Computed values

amorphous InGaZnO4 generated with a cooling rate of 3 K/ps, O atom (bonded to 1 In, 1 Ga and 1 Zn; 3.74 Å from the defect) at an O vacancy holding one H (charge +1; as H on metal; the missing O was bonded to 2 Ga and 2 Zn; nearest metals Zn at 1.6 Å, Zn at 2.2 Å, Ga at 2.3 Å, Ga at 2.6 Å and Ga at 3.5 Å) | HSE06 on r²SCAN geometries (remark: such values missed their lab check; a learned potential made the glass) | ¹⁷O quadrupolar coupling constant C_Q 5.29 MHz